At the PBEsol+DMFT level, Fe6ZnSi (iron zinc silicide) (P4/mmm) shows a maximum long-time d-shell magnetic moment in the paramagnetic phase of 2.252 μB and a max. instantaneous d moment of 2.554 μB.
At the PBEsol+DMFT level, LaNbSi3 (lanthanum niobium silicide) (P63/mmc) shows a maximum long-time d-shell magnetic moment in the paramagnetic phase of 0.165 μB, a max. instantaneous d moment of 1.734 μB and a quasiparticle mass renormalisation of 1.065.
According to PBEsol+DMFT, tetragonal SrRuO3 (I4/mcm) has a maximum long-time d-shell magnetic moment in the paramagnetic phase of 1.196 μB, a max. instantaneous d moment of 1.845 μB and a quasiparticle mass renormalisation of 2.574.
According to PBEsol+DMFT, intermetallic MoAgPt (I4mm) has a maximum long-time d-shell magnetic moment in the paramagnetic phase of 0.125 μB, a max. instantaneous d moment of 1.804 μB and a quasiparticle mass renormalisation of 1.104.
According to PBEsol+DMFT, A15 Mo3Ir has a maximum long-time d-shell magnetic moment in the paramagnetic phase of 0.130 μB, a max. instantaneous d moment of 1.770 μB and a quasiparticle mass renormalisation of 1.114.
At the PBEsol+DMFT level, intermetallic WPtNi (I4mm) shows a maximum long-time d-shell magnetic moment in the paramagnetic phase of 0.111 μB, a max. instantaneous d moment of 1.042 μB and a quasiparticle mass renormalisation of 1.204.
At the PBEsol+DMFT level, Fe2AlSi (iron aluminum silicide) (P4/mmm) (-2.4% equibiaxial strain in (100)) shows a maximum long-time d-shell magnetic moment in the paramagnetic phase of 0.209 μB, a max. instantaneous d moment of 1.580 μB and a quasiparticle mass renormalisation of 1.378.
At the PBEsol+DMFT level, intermetallic NiAl (Pmmn) shows a maximum long-time d-shell magnetic moment in the paramagnetic phase of 0.062 μB, a max. instantaneous d moment of 0.958 μB and a quasiparticle mass renormalisation of 1.220.
At the PBEsol+DMFT level, Ni3PdC (nickel palladium carbide) (Pm-3m) shows a maximum long-time d-shell magnetic moment in the paramagnetic phase of 0.192 μB, a max. instantaneous d moment of 1.073 μB and a quasiparticle mass renormalisation of 1.566.
According to PBEsol+DMFT, intermetallic Fe2PtPd (P4/mmm) (+0.8% equibiaxial strain in (001)) has a maximum long-time d-shell magnetic moment in the paramagnetic phase of 2.761 μB and a max. instantaneous d moment of 2.925 μB.
According to PBEsol+DMFT, Sr2LaRuO6 (strontium lanthanum ruthenium oxide) (P-1) (remark: not the ground state) has a maximum long-time d-shell magnetic moment in the paramagnetic phase of 2.432 μB and a max. instantaneous d moment of 2.735 μB.
At the PBEsol+DMFT level, PtMnSe4 (platinum manganese selenide) (P2/m) (remark: not the ground state) shows a maximum long-time d-shell magnetic moment in the paramagnetic phase of 3.501 μB and a max. instantaneous d moment of 3.699 μB.
According to PBEsol+DMFT, intermetallic MoRh2Cu (I4/mmm) has a maximum long-time d-shell magnetic moment in the paramagnetic phase of 0.122 μB, a max. instantaneous d moment of 1.781 μB and a quasiparticle mass renormalisation of 1.146.
At the PBEsol+DMFT level, LaCo2Ga2B (lanthanum cobalt gallium boride) (P4/mmm) (+1.12% shear deformation between [100] and [001]) shows a maximum long-time d-shell magnetic moment in the paramagnetic phase of 0.385 μB, a max. instantaneous d moment of 1.446 μB and a quasiparticle mass renormalisation of 1.554.
At the PBEsol+DMFT level, intermetallic VNi (P4/mmm) shows a maximum long-time d-shell magnetic moment in the paramagnetic phase of 0.264 μB, a max. instantaneous d moment of 1.907 μB and a quasiparticle mass renormalisation of 1.394.
According to PBEsol+DMFT, spinel Ni2GeO4 (-1% equibiaxial strain in (001)) has a maximum long-time d-shell magnetic moment in the paramagnetic phase of 1.871 μB and a max. instantaneous d moment of 1.905 μB.
According to PBEsol+DMFT, SrPd3Au2 (P6/mmm) has a maximum long-time d-shell magnetic moment in the paramagnetic phase of 0.031 μB, a max. instantaneous d moment of 0.574 μB and a quasiparticle mass renormalisation of 1.037.
At the PBEsol+DMFT level, Rb2VF4 (rubidium vanadium fluoride) (I4/mmm) (-0.5% equibiaxial strain in (001)) shows a maximum long-time d-shell magnetic moment in the paramagnetic phase of 2.982 μB and a max. instantaneous d moment of 3.011 μB.
According to PBEsol+DMFT, Sc2Ni2Si (scandium nickel silicide) (Immm) (-2.25% equibiaxial strain in (001)) has a maximum long-time d-shell magnetic moment in the paramagnetic phase of 0.038 μB, a max. instantaneous d moment of 0.990 μB and a quasiparticle mass renormalisation of 1.056.
According to PBEsol+DMFT, intermetallic Pd2InHf (Cmmm) has a maximum long-time d-shell magnetic moment in the paramagnetic phase of 0.026 μB, a max. instantaneous d moment of 0.776 μB and a quasiparticle mass renormalisation of 1.012.
According to PBEsol+DMFT, Ti2InO (P63/mmc) has a maximum long-time d-shell magnetic moment in the paramagnetic phase of 0.241 μB, a max. instantaneous d moment of 1.631 μB and a quasiparticle mass renormalisation of 1.306.
According to PBEsol+DMFT, intermetallic Ta5Pd2 (I4/mmm) (+0.8% equibiaxial strain in (001)) has a maximum long-time d-shell magnetic moment in the paramagnetic phase of 0.014 μB, a max. instantaneous d moment of 0.802 μB and a quasiparticle mass renormalisation of 1.004.
According to PBEsol+DMFT, intermetallic Co4Ti3Fe (Im-3m) (constrained to the Co4Mn3Fe lattice) has a maximum long-time d-shell magnetic moment in the paramagnetic phase of 2.081 μB and a max. instantaneous d moment of 2.446 μB.
At the PBEsol+DMFT level, intermetallic TiPd2 (Fmmm) shows a maximum long-time d-shell magnetic moment in the paramagnetic phase of 0.151 μB, a max. instantaneous d moment of 1.589 μB and a quasiparticle mass renormalisation of 1.147.